r2SCAN+rVV10 gives ZrCl4 on Cl-terminated Si0.5Ge0.5(100)-(2×1), with one Cl per dimer atom (undissociated, 0.82 molecules/nm²) (remark: one random arrangement of the alloy) a min. d(Zr–Cl), adsorbate Zr to surface Cl of 3.45 angstrom and a maximum change in Zr–Cl bond length upon adsorption of 0.013 angstrom.